Computed values

Sr4RhCl3 (P2/c, monoclinic) by r2SCAN+rVV10 -> average QTAIM charge of Sr 1.34 e, average QTAIM charge of Rh -2.57 e, average QTAIM charge of Cl -0.93 e
CaAuCd (Pnma) by r2SCAN meta-GGA -> average QTAIM charge of Ca 1.41 e, average QTAIM charge of Au -1.36 e, average QTAIM charge of Cd -0.05 e